First-principles data

[HSE] beta-Si3N4 in P63/m, interstitial Ta, charge +3, spin 1, about S6 symmetry, nucleus: Ta with 6 N at 2.34 Å, part of the defect and with the most spin (remark: transition-metal guests' couplings missed their lab check; much of the isotropic part may be the PAW potential's error; the PAW potential made test molecules' isotropic parts too large; the orbital term is left out, and may be large; the isotropic part lacks core polarization; in a test radical the isotropic part was over 25% off the all-electron value): ¹⁸¹Ta hyperfine matrix eigenvalue with the smallest absolute value = -435 MHz, principal ¹⁸¹Ta HFCC (second largest in magnitude) = -435 MHz, ¹⁸¹Ta A-tensor principal component with the largest absolute value = -435 MHz